Computed values

optPBE-vdW gives Si-III ((110)-plane biaxial strain: +1.5%) an E_strained − E_unstrained of 4.787 meV per atom and an average in-plane normal stress (+ tensile, − compressive) of 2.749 GPa.
DFT (r2SCAN) gives α-cristobalite GeO2 (P41212) (+0.75% uniaxial strain along [100]) an E_strained − E_unstrained of 0.118 meV per atom and a σ (uniaxial, tension positive) of 0.349 GPa.
r2SCAN+D4 gives antifluorite Mg2C (+3% (001) biaxial strain, out-of-plane dimension fixed) an E_strained − E_unstrained of 20.88 meV per atom and an average in-plane normal stress (+ tensile, − compressive) of 7.934 GPa.
r2SCAN+SOC gives Ga6P2AsSb3 (P3m1) (+1.2% axial strain in the [0001] direction) an E_strained − E_unstrained of 1.371 meV per atom and a σ (uniaxial, tension positive) of 1.461 GPa.
PET-OMat-S+D3(BJ) (machine-learned potential) predicts that BaTiP2S8 (P-3) ((0001)-plane biaxial strain: +3%) has an E_strained − E_unstrained of 10.12 meV per atom and an average in-plane normal stress (+ tensile, − compressive) of 2.425 GPa.
PET-OMAD-S (machine-learned potential) gives Rh4Bi4Se3S (R3) (+1.6% uniaxial strain along [11-20], other dimensions held) an E_strained − E_unstrained of 2.920 meV per atom and a σ (uniaxial, tension positive) of 2.838 GPa.
SG4 predicts that ordered ZnS0.4Se0.4Te0.2 (R3m) (+3% (10-10) biaxial strain, out-of-plane dimension fixed) has an E_strained − E_unstrained of 16.81 meV per atom and an average in-plane normal stress (+ tensile, − compressive) of 3.985 GPa.
DFT (r2SCAN) predicts that Mg3Zn2Te5 (I-4m2) (+0.75% uniaxial strain along [001]) has an E_strained − E_unstrained of 0.179 meV per atom and a σ (uniaxial, tension positive) of 0.243 GPa.